First-principles data

## Cr2NbP in Cmcm
DFT (r2SCAN) results
EFG tensor eigenvalue V_zz for Nb: 2.67 ×10²¹ V/m²
(V_xx − V_yy)/V_zz at the Nb site: 0.34
Nb quadrupolar coupling constant C_Q (absolute value): 20.7 MHz
Nb NQR frequency ν_NQR (highest line): 3.42 MHz
EFG tensor eigenvalue V_zz for Cr: -1.24 ×10²¹ V/m²
(V_xx − V_yy)/V_zz at the Cr site: 0.51

## Eu2Li in I4/mmm
DFT (r2SCAN) results
EFG tensor eigenvalue V_zz for Li: 0.02 ×10²¹ V/m²
EFG tensor eigenvalue V_zz for Eu: 2.30 ×10²¹ V/m²
(V_xx − V_yy)/V_zz at the Eu site: 0.00
Eu quadrupolar coupling constant C_Q (absolute value): 50.3 MHz
Eu NQR frequency ν_NQR (highest line): 15.1 MHz

## Sc3Cu2CsTe6 in C2/m
r2SCAN+rVV10 results
EFG tensor eigenvalue V_zz for Cs: 6.89 ×10²¹ V/m²
(V_xx − V_yy)/V_zz at the Cs site: 0.70
Cs quadrupolar coupling constant C_Q (absolute value): 0.572 MHz
Cs NQR frequency ν_NQR (highest line): 0.116 MHz
EFG tensor eigenvalue V_zz for Cu: 1.24 ×10²¹ V/m²
(V_xx − V_yy)/V_zz at the Cu site: 0.70

## NiNdSb2 in P4/nmm
DFT (r2SCAN) results
EFG tensor eigenvalue V_zz for Ni: 0.72 ×10²¹ V/m²
(V_xx − V_yy)/V_zz at the Ni site: 0.00
Ni quadrupolar coupling constant C_Q (absolute value): 2.82 MHz
Ni NQR frequency ν_NQR (highest line): 1.41 MHz

## Zn15Au2Sc2 in R-3m
DFT (r2SCAN) results
EFG tensor eigenvalue V_zz for Sc: -0.63 ×10²¹ V/m²
(V_xx − V_yy)/V_zz at the Sc site: 0.00
Sc quadrupolar coupling constant C_Q (absolute value): 3.35 MHz
Sc NQR frequency ν_NQR (highest line): 0.717 MHz

## Ir5Cr in P-62m
DFT (r2SCAN) results
EFG tensor eigenvalue V_zz for Cr: 0.54 ×10²¹ V/m²
(V_xx − V_yy)/V_zz at the Cr site: 0.34
Cr quadrupolar coupling constant C_Q (absolute value): 1.98 MHz
Cr NQR frequency ν_NQR (highest line): 1.01 MHz

## YPb2RbCl8 in P2/m
r2SCAN+rVV10 results
EFG tensor eigenvalue V_zz for Y: 2.18 ×10²¹ V/m²
(V_xx − V_yy)/V_zz at the Y site: 0.59

## TiTe2 in P63mc
r2SCAN+rVV10 results
EFG tensor eigenvalue V_zz for Ti: -2.95 ×10²¹ V/m²
(V_xx − V_yy)/V_zz at the Ti site: 0.00
Ti quadrupolar coupling constant C_Q (absolute value): 17.6 MHz
Ti NQR frequency ν_NQR (highest line): 3.78 MHz

## Ga2Pd2YSr in P-3m1
DFT (r2SCAN) results
EFG tensor eigenvalue V_zz for Sr: -5.13 ×10²¹ V/m²
(V_xx − V_yy)/V_zz at the Sr site: 0.00
Sr quadrupolar coupling constant C_Q (absolute value): 37.8 MHz
Sr NQR frequency ν_NQR (highest line): 6.30 MHz
EFG tensor eigenvalue V_zz for Y: -1.22 ×10²¹ V/m²
(V_xx − V_yy)/V_zz at the Y site: 0.00

## MgCu5 in Cmmm
DFT (r2SCAN) results
EFG tensor eigenvalue V_zz for Mg: 0.23 ×10²¹ V/m²
(V_xx − V_yy)/V_zz at the Mg site: 0.34
Mg quadrupolar coupling constant C_Q (absolute value): 1.09 MHz
Mg NQR frequency ν_NQR (highest line): 0.321 MHz

## Ni4PtCu in Cmmm
DFT (r2SCAN) results
EFG tensor eigenvalue V_zz for Cu: 2.24 ×10²¹ V/m²
(V_xx − V_yy)/V_zz at the Cu site: 0.18
Cu quadrupolar coupling constant C_Q (absolute value): 11.9 MHz
Cu NQR frequency ν_NQR (highest line): 6.00 MHz

## Sn4AgPt3La2 in P-4m2
DFT (r2SCAN) results
EFG tensor eigenvalue V_zz for La: 4.54 ×10²¹ V/m²
(V_xx − V_yy)/V_zz at the La site: 0.40
La quadrupolar coupling constant C_Q (absolute value): 22.6 MHz
La NQR frequency ν_NQR (highest line): 4.77 MHz
EFG tensor eigenvalue V_zz for Ag: -2.29 ×10²¹ V/m²
(V_xx − V_yy)/V_zz at the Ag site: 0.00

## Rb5Br2Cl3 in C2/m
r2SCAN+rVV10 results
EFG tensor eigenvalue V_zz for Br: 1.15 ×10²¹ V/m²
(V_xx − V_yy)/V_zz at the Br site: 0.24
Br quadrupolar coupling constant C_Q (absolute value): 8.55 MHz
Br NQR frequency ν_NQR (highest line): 4.32 MHz

## La2ZnInSe5 in Cmc21
r2SCAN+rVV10 results
EFG tensor eigenvalue V_zz for Zn: 2.64 ×10²¹ V/m²
(V_xx − V_yy)/V_zz at the Zn site: 0.20
Zn quadrupolar coupling constant C_Q (absolute value): 7.79 MHz
Zn NQR frequency ν_NQR (highest line): 2.32 MHz
EFG tensor eigenvalue V_zz for In: -2.97 ×10²¹ V/m²
(V_xx − V_yy)/V_zz at the In site: 0.01

## Sn4Mn6YGe2 in P6/mmm
DFT (r2SCAN) results
EFG tensor eigenvalue V_zz for Ge: -7.87 ×10²¹ V/m²
(V_xx − V_yy)/V_zz at the Ge site: 0.12
Ge quadrupolar coupling constant C_Q (absolute value): 37.3 MHz
Ge NQR frequency ν_NQR (highest line): 6.21 MHz

## Sn4PdRh3Sr2 in P-4m2
DFT (r2SCAN) results
EFG tensor eigenvalue V_zz for Sr: 1.22 ×10²¹ V/m²
(V_xx − V_yy)/V_zz at the Sr site: 0.54
Sr quadrupolar coupling constant C_Q (absolute value): 9.02 MHz
Sr NQR frequency ν_NQR (highest line): 1.47 MHz
EFG tensor eigenvalue V_zz for Pd: 7.43 ×10²¹ V/m²
(V_xx − V_yy)/V_zz at the Pd site: 0.00